Simulation summary

Compound & Symmetry & System & Functional & Result & expt. \\
\hline
InGaN$_2$ & P3m1, #156 & -1% [0001] uniaxial strain & PBEsol & lattice parameter a 3.360 Å; c lattice constant 10.88 Å; mass density 6.638 g/cm^3; nearest-neighbor distance averaged over all atoms 2.004 Å; minimum distance from N to its nearest neighbors 1.921 Å; longest center-to-vertex distance in the N coordination polyhedron 2.160 Å & - \\
Ge2SSe & Pmn21 & - & rev-vdW-DF2 & lattice parameter a 3.789 Å; cell length b 10.82 Å; c lattice constant 4.354 Å; mass density 4.771 g/cm^3; nearest-neighbor distance averaged over all atoms 2.513 Å; minimum distance from S to its nearest neighbors 2.444 Å & - \\
TiMoN$_2$ & P-6m2, #187 & - & PBE & lattice parameter a 2.882 Å; c lattice constant 11.05 Å; mass density 7.178 g/cm^3; nearest-neighbor distance averaged over all atoms 2.153 Å; minimum distance from N to its nearest neighbors 2.128 Å; longest center-to-vertex distance in the N coordination polyhedron 2.196 Å & - \\
Hg6PSb & P-6m2 & - & PBE+D3(BJ) & lattice parameter a 6.122 Å; c lattice constant 5.756 Å; mass density 12.05 g/cm^3; nearest-neighbor distance averaged over all atoms 3.041 Å & - \\
Cs$_2$Cu$_2$Cl$_3$Br$_3$ & Cm, #8 & -0.8% [010] uniaxial strain & PBEsol & lattice parameter a 12.63 Å; cell length b 7.156 Å; c lattice constant 6.184 Å; mass density 4.392 g/cm^3; nearest-neighbor distance averaged over all atoms 2.599 Å; minimum distance from Cl to its nearest neighbors 2.279 Å & - \\
Mo$_4$S$_5$Se$_3$ & P3m1, #156 & (0001) plane strained biaxially by -2.4% & PBE+D3(BJ) & lattice parameter a 3.119 Å; c lattice constant 24.86 Å; mass density 6.192 g/cm^3; nearest-neighbor distance averaged over all atoms 2.418 Å; minimum distance from Se to its nearest neighbors 2.508 Å; longest center-to-vertex distance in the Se coordination polyhedron 2.509 Å & - \\
hcp ruthenium metal & P6$_3$/mmc, #194 & under 6 GPa pressure & PBEsol & lattice parameter a 2.677 Å; c lattice constant 4.221 Å; mass density 12.82 g/cm^3; nearest-neighbor distance averaged over all atoms 2.616 Å; minimum distance from Ru to its nearest neighbors 2.616 Å; longest center-to-vertex distance in the Ru coordination polyhedron 2.677 Å & Ru (hcp (A3), P63/mmc) at ambient pressure: a = 2.705, c = 4.281 Å (293 K); Ru (hcp, P63/mmc) at ambient pressure: density = 12.37 g/cm³ \\
ZnSnO3 & C2/m & +1% uniaxial strain along [010] & PBEsol & lattice parameter a 12.80 Å; cell length b 3.273 Å; c lattice constant 6.058 Å; mass density 6.262 g/cm^3; nearest-neighbor distance averaged over all atoms 1.962 Å; minimum distance from O to its nearest neighbors 1.918 Å & - \\
MgNiH$_2$ & P4/mmm, #123 & (001) plane strained biaxially by +1% & PBEsol & lattice parameter a 3.285 Å; c lattice constant 3.124 Å; mass density 4.189 g/cm^3; nearest-neighbor distance averaged over all atoms 1.798 Å; minimum distance from Ni to its nearest neighbors 1.642 Å; longest center-to-vertex distance in the Ni coordination polyhedron 1.642 Å & - \\
Pd$_5$Hg & P3m1, #156 & (11-20) plane strained biaxially by +0.5% & PBE & lattice parameter a 2.886 Å; c lattice constant 27.39 Å; mass density 12.39 g/cm^3; nearest-neighbor distance averaged over all atoms 2.796 Å; minimum distance from Hg to its nearest neighbors 2.861 Å; longest center-to-vertex distance in the Hg coordination polyhedron 2.902 Å & - \\
AgCuCoF6 & P42nm & - & PBE+U & lattice parameter a 4.846 Å; c lattice constant 9.945 Å & - \\
CuCo$_2$BiO$_4$ & C2/m, #12 & under 5 GPa pressure & PBEsol & lattice parameter a 12.64 Å; cell length b 2.906 Å; c lattice constant 4.790 Å; mass density 8.652 g/cm^3; nearest-neighbor distance averaged over all atoms 1.951 Å; minimum distance from Cu to its nearest neighbors 2.134 Å & - \\